First-principles data

Crystal  System  Functional  Remark  Result
trivalent Si center back-bonded to two Si atoms and one O atom near the Si(001)/HfO2 interface  0.6 Å into the Si from interface 2, the lower (001) face of Si against HfO2, total charge 0, reaction: Si• + H2 → Si-H + H  r2SCAN + harmonic transition-state theory  one path at one site in one model; the released atom ends up bonded, not free; only H's modes are counted; no tunnelling; the same calculation in HSE06 missed its lab check  kinetic isotope effect on the forward rate, hydrogen over deuterium (at 125 °C) 5.3; kinetic isotope effect on the forward rate, hydrogen over deuterium (at 400 °C) 3.0; kinetic isotope effect on the reverse rate, hydrogen over deuterium (at 125 °C) 3.1; kinetic isotope effect on the reverse rate, hydrogen over deuterium (at 400 °C) 2.0
Rh(acac)(CO)2 adsorbed on Al/Rh-terminated RhAl(110)  acac: acetylacetonate  detailed balance with unit sticking on r2SCAN+rVV10//rev-vdW-DF2  the same calculation in rev-vdW-DF2 missed its lab check on binding energies  log10 of the desorption rate constant in s⁻¹ (200 °C) -14.0; log10 of the desorption rate constant in s⁻¹ (300 °C) -8.0; log10 of the desorption rate constant in s⁻¹ (400 °C) -3.9
aqueous cleavage of the Si-O bond of Si(OH)2-O in the ring Si(OH)2O(SiH2O) (a cluster model of strained SiO2) by HF with H3O⁺  3 more waters included explicitly, 1 mol dm⁻³ etchant with its components already associated, proceeds associatively, not by the lowest path found  r2SCAN-D4/SMD//B3LYP-D4  this method missed its lab check; a structure keeps a stray imaginary mode  Gibbs energy barrier at 25 °C (largest rise from the reactants or any minimum reached first) 38.2 kJ/mol
amorphous 2:3:1 indium-gallium-zinc oxide  In atom (neighbours O at 2.16, 2.18, 2.20, 2.24, 2.30 and 2.32 Å; nearest metal Ga at 3.12 Å; 2.5 Å from the defect) at an O vacancy (charge +1; the missing O was bonded to 3 In; nearest metals In at 2.0 Å, In at 2.1 Å, In at 2.5 Å, Zn at 3.4 Å and Ga at 3.5 Å)  LAK on r2SCAN geometries  a learned potential made the glass; this form is never the stable one in HSE06  net s spin on the atom (in its PAW sphere) 0.002 electrons; net p spin on the atom (in its PAW sphere) 0.001 electrons; net d spin on the atom (in its PAW sphere) 0.001 electrons